compound; space group; system; theory; calculated bandgap energy [eV]
Mg6SnAl; P4/mmm; +0.5% biaxial strain in the (100) plane; HSE06; 0.00